vdW-DF3-opt2 run on ordered TlGaS1.5Se0.5 in R3m, no. 160 (remark: doubtful: it includes the strain energy of another functional's geometry) finished: formation energy = -0.4 eV per atom
rev-vdW-DF2 run on Cd2AsAt in I-42d (remark: doubtful: it includes the strain energy of another functional's geometry) finished: formation energy = -0.3 eV per atom
PET-MAD-S 1.6 (machine-learned potential) run on ordered Ba0.25Sr0.75Sn0.25Ge0.75 in Pmm2, no. 25 finished: formation energy = -0.7 eV per atom
HSE06 run on stannite Cu2HgSiTe4 in I-42m, no. 121 finished: formation energy = -0.2 eV per atom
PBEsol run on ordered SnS0.75Se0.25 in Pmmm, no. 47 finished: formation energy = -0.5 eV per atom
r2SCAN run on Lu6N3S2O in C2/m finished: formation energy = -2.2 eV per atom
r²SCAN+rVV10+SOC run on SrInSn in P63mc finished: formation energy = -0.5 eV per atom
rVV10 run on TiPt2S3Se3 in P3m1, no. 156 finished: formation energy = -0.7 eV per atom
PBEsol run on BaLaCuS2Se in Cmcm, no. 63 finished: formation energy = -1.7 eV per atom
HSE06 run on Li3TaSe3S in Cm, no. 8 finished: formation energy = -1.2 eV per atom
LDA run on half-Heusler LiZnAs in F-43m, no. 216 (remark: doubtful: it includes the strain energy of another functional's geometry) finished: formation energy = -0.5 eV per atom
PET-OMAD-S (machine-learned potential) run on La2AlSi2 in Immm, no. 71 finished: formation energy = -0.7 eV per atom